With DFT-r2SCAN, we obtain for Rb2ZrF6 [P-3m1] a ratio of bulk to shear moduli (K/G) of 1.89, a longitudinal acoustic velocity of 3.45 km/s, a transverse elastic wave velocity vt of 1.92 km/s, an average sound velocity of 2.14 km/s, a TD of 247 K and a minimum phonon thermal conductivity of 0.61 W/m-K.
With r²SCAN+U+rVV10, we obtain for MoO5As [P4/n] a ⟨V_Bader⟩(Mo) of 9.9 Å3, a ⟨V_Bader⟩(As) of 7.4 Å3 and a ⟨V_Bader⟩(O) of 13.2 Å3.
With DFT-r2SCAN, we obtain for MnPt6Cu [P4/mmm] a ρλ along the worst axis of 10.9 ×10⁻¹⁶ Ω m².
With r²SCAN+rVV10, we obtain for C12H17NO4 [P-1] a main component Vzz of the EFG tensor at N of -2.54 ×10²¹ V/m², an asymmetry parameter of the electric field gradient at N of 0.37, a size of the N NMR quadrupolar coupling CQ of 1.26 MHz and a N NQR frequency ν_NQR (highest line) of 1.06 MHz.